DFT results

Crystal, Space group, Case, Functional, Remark, Formation energy [eV/atom], experimental value
Ga5P3As2, C2, -, r²SCAN, -, -0.49, -
AgFe2GaTe4, Aem2, -, BEEF-vdW, not the ground state; doubtful: it includes the strain energy of another functional's geometry, 0.04, -
ZnAg3Y4, P4/mmm, -, LDA, doubtful: it includes the strain energy of another functional's geometry, -0.32, -
Po3Bi2, R-3m, -, PET-MAD-S 1.6+D3(BJ) (machine-learned potential), -, -0.10, -
Al3NiCu2, P4mm, -, r²SCAN, -, -0.33, -
UCs2O2Br4, C2/m, -, BEEF-vdW, -, -2.27, -
Sr2HgSn, Pm-3m, -, GAM, doubtful: it includes the strain energy of another functional's geometry, -0.29, -
TaSi2, Pnma, -, optB88-vdW, doubtful: it includes the strain energy of another functional's geometry, -0.27, "TaSi2 (hexagonal, P6222): formation enthalpy -28.5 kcal/mol (298 K)"
InRh6Ir, P4/mmm, -, r²SCAN, -, -0.12, -
MgGeO3, P4mm, -, rev-vdW-DF2, -, -2.05, MgGeO3 (phase not stated): formation enthalpy -1208.3 kJ/mol (298 K)
Re2Nb2S7Te, Pm, -, HSE06+D3(BJ), -, -1.02, -
Na5InF8, R-3m, started as R-3m, PET-MAD-S 1.6 (machine-learned potential), -, -2.93, -
Hg3BeSe2Te2, Cmm2, -, r²SCAN, -, -0.29, -
Cu3Ni3Sc2, R32, -, GGA-PBEsol, -, -0.29, -
C6Br3F3, C2/c, -, SCAN+rVV10, doubtful: it includes the strain energy of another functional's geometry, -0.46, -
W3Zr, Immm, -, RPA@r2SCAN, -, 0.11, -
BiRhF6, R-3, -, MS-PBEl, -, -1.86, -
CuCaPH, P63mc, -, MACE-MPA-0 (machine-learned potential), -, -0.57, -
hexagonal CsVCl3, P63/mmc, -, SCAN, doubtful: it includes the strain energy of another functional's geometry, -2.02, -
β-CrPO4, Cmcm, spins ferromagnetic, optB88-vdW, doubtful: it includes the strain energy of another functional's geometry, -2.20, -
InAlIr2, P-3m1, -, MS2, doubtful: it includes the strain energy of another functional's geometry, -0.45, -
HfHg3Se2Br6, P21/c, -, r²SCAN, doubtful: it includes the strain energy of another functional's geometry, -1.03, -
Cd2SnSiAs4, I-42m, -, r2SCAN+rVV10, doubtful: it includes the strain energy of another functional's geometry, -0.13, -
UO3, P212121, -, r²SCAN, -, -3.22, UO3 (γ): formation enthalpy -1223.8 kJ/mol (298.15 K)